Computed values

With r2SCAN+rVV10, we obtain for the (110) face of orthorhombic ZnTiN2 (zinc titanium nitride) (Pna2_1) (remark: may be polar) a surface energy of 2.04 J/m².
Calculations on the (10-10) surface of RbLaO(CO3) (P-6m2) with r²SCAN yield a surface energy of 0.51 J/m².